Calculated properties

Crystal & Symmetry & Method & Remark & Highest-frequency Γ mode without LO–TO splitting [cm-1] \\
\hline
monoclinic Sc4AlN5 & #12 & PET-OMAD-S (machine-learned potential) & without LO-TO splitting & 663 \\
trigonal PbSn2SSe2 & #164 & PET-OMat-S (machine-learned potential) & without LO-TO splitting & 184 \\
tetragonal CoAl2 & #139 & r2SCAN & without LO-TO splitting & 475 \\
monoclinic In6Al & #12 & PBE & without LO-TO splitting & 176 \\
trigonal GaAlAsSb & #156 & PBE & without LO-TO splitting & 346 \\
monoclinic TiMoN2O2 & #12 & MACE-MPA-0 (machine-learned potential) & without LO-TO splitting & 922 \\
rhombohedral Li2NbBiO6 & #148 & PBE & without LO-TO splitting & 721 \\
tetragonal VMoC & #119 & PET-OMAD-S (machine-learned potential) & without LO-TO splitting & 781 \\
hexagonal TaNb5N6 & #189 & MACE-MPA-0 (machine-learned potential) & without LO-TO splitting & 597 \\
Zr2PbSi & Pmn21 & MACE-MPA-0 (machine-learned potential) & without LO-TO splitting & 318 \\
trigonal GeSi4C & #156 & PBE & without LO-TO splitting & 734 \\
monoclinic TiMo6 & #12 & EAM (force field) & without LO-TO splitting & 299 \\